DFT results

At the SCAN level, Li2LuBiTe4 (P2/m) (remark: doubtful: it includes the strain energy of another functional's geometry) shows a formation energy of -0.93 eV/atom.

At the r²SCAN level, In2PSb (I-42d) shows a formation energy of -0.29 eV/atom.

At the GGA-PBEsol level, MoTi2SiC4 (P3m1) shows a formation energy of 0.05 eV/atom.

According to SevenNet-l3i5 (machine-learned potential), AgBS2 (I-42d) has a formation energy of -0.22 eV/atom.

According to HSE, Ta2Ru (P4/mmm) (remark: doubtful: it includes the strain energy of another functional's geometry) has a formation energy of -0.41 eV/atom.

At the HSE level, Sn3SiGe (R3m) shows a formation energy of 0.09 eV/atom.

According to GGA-PBEsol, Ti2TaMo3 (P3m1) has a formation energy of -0.12 eV/atom.

At the GGA-PBEsol level, NiCu2Ag2 (Cm) shows a formation energy of 0.15 eV/atom.

According to LDA, KAuSe2 (P4/mbm) (remark: doubtful: it includes the strain energy of another functional's geometry) has a formation energy of -0.55 eV/atom.

According to PET-OMat-S (machine-learned potential), Sn4S7Se (R3m) has a formation energy of -0.38 eV/atom.

According to HSE06+D3(BJ), Ti2IClBr4 (Pm) has a formation energy of -1.58 eV/atom.

According to GGA-PBEsol, Al4P3As (P-4m2) has a formation energy of -0.54 eV/atom.

At the PET-OMat-S (machine-learned potential) level, HfNbRuN3 (P312) shows a formation energy of -0.73 eV/atom.

At the GGA-PBEsol level, AlB3PNAs2 (Cm) shows a formation energy of 0.03 eV/atom.

At the HSE level, Cu2HgSiSTeSe2 (Cm) shows a formation energy of -0.39 eV/atom.

According to LDA, Cu3AlS4 (I-42m) has a formation energy of -0.63 eV/atom.